- TiN (Fm-3m), in tension along [211], other stresses relaxed: DFT-r2SCAN shortest interatomic distance d(Ti–N) at the highest stress for pairs that were neighbours before straining 2.1 Å, largest separation of initially neighbouring titanium and nitrogen atoms at the highest stress reached 2.36 Å